LaPaS4 in R-3m was studied in AMSET without the carriers' screening of phonons (r2SCAN's bands fitted to HSE06's, with spin-orbit coupling), where its AMSET hole drift mobility at T = 900 K equals 2 cm2/V·s, its peak thermoelectric power factor (PF) for holes calculated with AMSET at 900 K equals 15.1 μW/(cm K²), its AMSET thermopower at 900 K for 10¹⁹ cm⁻³ hole doping equals 614 uV/K, its ZT_max (p-type, T = 900 K, κ$_{ph}$ assumed) equals 1.01, its AMSET hole mobility along the second-best axis at 900 K equals 2 cm2/V·s and its Fröhlich scattering rate for holes in the pristine material at 900 K equals 430.0 per ps. The (20-1) surface of Cu2MgIn2S5 in C2 was studied in r2SCAN, where its surface energy γ equals 0.6 J/m^2. Pd$_{5}$Se in C2/m, No. 12 was studied in r2SCAN, where its theoretical density equals 10.98 g/cc, its energy relative to competing phases equals 48 meV atom⁻¹, its energy of cohesion equals 3.93 eV per atom and its DOS(E$_{F}$) equals 0.81 per eV per atom. Ni5GeO4(BO3)2 in Pmc21 was studied in r2SCAN+U, where its maximum zone-center phonon frequency without the nonanalytic correction equals 1384 1/cm, its strongest IR peak intensity normalized to the sum of all IR intensities equals 17 %, its maximum IR mode intensity equals 2136 km/mol per formula unit, its volume-normalized sum of all IR mode intensities equals 75.54 km/mol per Å³ and its frequency ω of the phonon with the highest infrared intensity equals 1258 1/cm. GeSi7 in P-43m (temperature: 300, mass of: Ge, mass: 28.1) was studied in Boltzmann equation in the hybrid HSE06, with Ge's mass set to 28.1, where its κ$_{C}$/(κ$_{P}$ + κ$_{C}$) at T = 300 K (phonon BTE, HSE06, mass substitution on one element) equals 1.00 %, its four-phonon scattering fraction for heat-carrying phonons at 300 K (BTE, HSE06, one element's mass changed) equals 7.0 %, its median mean free path for heat conduction at 300 K from the phonon Boltzmann equation with HSE06 and a modified mass for one element equals 609.5 nm, its κ$_{L}$ along a at 300 K (HSE06 BTE, one element's mass changed) equals 146.98 W m⁻¹ K⁻¹, its κ$_{ph}$,b (300 K, HSE06 BTE, modified mass for one atomic species) equals 146.98 W m⁻¹ K⁻¹ and its lattice thermal conductivity along the c axis at 300 K (BTE, HSE06) with the atomic mass of one element altered equals 146.98 W m⁻¹ K⁻¹. Within r2SCAN, Sc$_{5}$SbTe$_{5}$ in C2/m, No. 12 is found to have a bulk modulus of 56 GPa. Within r2SCAN, the (11$\bar{1}$) facet of ordered MgGeAs$_{1.5}$P$_{0.5}$ in C2, No. 5 is found to have a surface energy γ of 0.7 J/m^2. Within r2SCAN+U+rVV10, K2Mn3Br8 in R-3m is found to have a proportion of the positive part of the thermal expansion coefficient α at 300 K cancelled by phonons with Grüneisen parameter γ < 0, from r2SCAN with a Hubbard U correction of 0.00 %, a r2SCAN+U full-QHA orientation-averaged linear expansion coefficient α$_{L}$(300 K) of 24.7 ×10⁻⁶ K⁻¹ and a Young's modulus times the squared mean linear thermal expansion coefficient at 300 K from dispersion-corrected r2SCAN+U of 11.6 J/(m³ K²). Within r2SCAN+U, RaSrCu$_{2}$O$_{4}$ in P4/mmm, No. 123 is found to have a modulus of elasticity in shear of 66 GPa and a Young's modulus of 165 GPa. Within r2SCAN, Cd$_{3}$MnTe$_{4}$ in Pmm2, No. 25 is found to have a min. optical phonon freq. (Γ point) of 34 1/cm. Within r2SCAN, GdMgIn in P$\bar{6}$2m, No. 189 (remark: the magnetic order is undecided) is found to have a magnetic moment per atom of 0.0 μB per atom. Within r2SCAN, Y$_{3}$AuAl$_{3}$ in Cmcm, No. 63 is found to have a computed band gap of 0.0 eV. HfZrS6 in Pm was studied in HSE06, where its computed band gap equals 2.0 eV. Within r2SCAN+rVV10, ordered PtSe$_{0.25}$S$_{0.75}$ in P$\bar{4}$m2, No. 115 is found to have a V/N of 19 Å³ per atom. The (110) facet of rutile iridium oxide was studied in r2SCAN, where its surface energy γ equals 1.8 J/m^2. MgCd$_{2}$Te$_{3}$ in Imm2, No. 44 (temperature: 300, grain: 20, mass of: Mg, mass: 112.4) was studied in Boltzmann equation in the hybrid HSE06, with Mg's mass set to 112.4, where its direction-averaged κ$_{L}$ (20 nm grains, 300 K, HSE06 phonon BTE, one element's mass modified) equals 1.49 W m⁻¹ K⁻¹. Within r2SCAN, the (210) facet of CaYO(BO$_{3}$) in Pnma, No. 62 is found to have an ionisation energy of 5.7 eV. FeTa3S6 in P6322 was studied in r2SCAN, where its magnetic moment per atom equals 0.0 μB per atom. Within r2SCAN, Ti$_{3}$AlC$_{4}$ in Pm$\bar{3}$m, No. 221 is found to have an rms group velocity of electrons at the Fermi energy of 4.81 10⁵ m/s, a Drude plasma frequency for E ∥ a of 4.58 eV, a ħω_p,b of 4.58 eV and a c-axis plasma frequency of 4.58 eV. AuInAl in F$\bar{4}$3m, No. 216 was studied in r2SCAN, where its modulus of elasticity in shear equals 28 GPa and its Young's modulus equals 76 GPa. Within HSE06, 1T-HfS2 in P-3m1 is found to have a computed band gap of 1.9 eV. Experiment gives it a band gap of 2.0 eV (indirect). SrNd2Si2Se8 in Cc (no spin) was studied in r2SCAN+rVV10 (remark: 4f levels left out), where its computed band gap equals 2.4 eV. Sb$_{2}$Te$_{2}$S in R$\bar{3}$m, No. 166 was studied in Boltzmann equation in r2SCAN+D4, where its r2SCAN BTE coherent share of κ$_{lat}$ at 300 K equals 16.00 %, its average lattice thermal conductivity at 300 K from the Boltzmann transport equation with r2SCAN equals 1.42 W m⁻¹ K⁻¹, its mean relative phonon linewidth at 300 K (BTE, r2SCAN) equals 6.60 %, its smallest principal value of the lattice thermal conductivity tensor at 300 K from the Boltzmann transport equation with r²SCAN equals 0.53 W m⁻¹ K⁻¹ and its ratio of maximum to minimum directional lattice thermal conductivity at 300 K from the Boltzmann transport equation with the r2SCAN functional equals 3.55. Within r2SCAN, ordered Mg$_{0.5}$Zn$_{0.5}$S in Pna2$_{1}$, No. 33 is found to have a theoretical density of 3.02 g/cc, an energy relative to competing phases of 23 meV atom⁻¹ and an energy of cohesion of 3.58 eV per atom. Sc3AlO6 in R-3 was studied in HSE06, where its computed band gap equals 6.3 eV. Within DD-r2SCANH with spin-orbit coupling, ordered Sn$_{0.75}$Si$_{0.25}$O$_{2}$ in Immm, No. 71 is found to have a DD-r²SCANH E$_{g}$(min. direct) − E$_{g}$(fundamental) of 0.00 eV. Ca$_{2}$Sn$_{3}$O$_{8}$ in P6$_{3}$mc, No. 186 was studied in r2SCAN, where its V/N equals 14 Å³ per atom. Within HSE06, Cu$_{2}$GaAlSe$_{2}$S$_{2}$ in C2, No. 5 is found to have a HSE06 maximum zone-center phonon frequency without the non-analytical term correction of 421 1/cm, a maximum IR mode intensity calculated with HSE06 of 439 km/mol per formula unit, a summed intensity of all IR-active modes per unit volume with the HSE06 hybrid functional of 12.48 km/mol per Å³ and a fraction of the total IR intensity in the strongest line (HSE06) of 22 %. ordered CdTe$_{0.8}$S$_{0.2}$ in R3m, No. 160 was studied in Boltzmann equation in r2SCAN+rVV10, where its r2SCAN BTE coherent share of κ$_{lat}$ at 300 K equals 3.57 %, its ratio of maximum to minimum directional lattice thermal conductivity at 300 K from the Boltzmann transport equation with the r2SCAN functional equals 1.25, its smallest principal value of the lattice thermal conductivity tensor at 300 K from the Boltzmann transport equation with r²SCAN equals 2.62 W m⁻¹ K⁻¹, its mean relative phonon linewidth at 300 K (BTE, r2SCAN) equals 3.03 % and its average lattice thermal conductivity at 300 K from the Boltzmann transport equation with r2SCAN equals 3.05 W m⁻¹ K⁻¹. Within an optimally tuned hybrid (PBE-based, with a spin-orbit correction), Hf2N2S in Immm is found to have a computed E$_{g}$,dir − E$_{g}$,fund (OT hybrid functional) of 0.00 eV. Sc$_{2}$CuSe in Cmcm, No. 63 (temperature: 300) was studied in Boltzmann equation in PET-MAD, on a structure that the potential relaxed and DFT didn't, where its average fractional linewidth Γ/ω at T = 300 K from the phonon BTE with an ML potential equals 1.06 %, its coherence (tunnelling) conductivity normalised to total κ$_{L}$ at 300 K (BTE, MLIP force constants) equals 3.31 %, its four-phonon scattering fraction for heat-carrying phonons at 300 K (BTE, MLIP) equals 10.7 % and its Λ$_{50}$ at 300 K (phonon BTE, MLIP) equals 13.2 nm. Within r2SCAN, Tl$_{4}$As$_{2}$O$_{7}$ in P$\bar{3}$m1, No. 164 is found to have a r2SCAN electronic dielectric constant of 4.65.